Computed values

Formula; Symmetry; Case; Functional; Result
Mg-Ir-Sn compound Mg3Ir4Sn; Im-3m; -; r2SCAN; volume 15.2 Å³/atom
L12 Pt3Pb; Pm-3m; (221) surface; r2SCAN; work function 4.40 eV
rutile GeO2; P42/mnm; neutral O vacancy; HSE06; change of the net moment by a vacancy 0.00 μB
vanadium telluride (V5Te8); C2/m; (20-1) slab; r2SCAN; surface energy 0.45 J/m2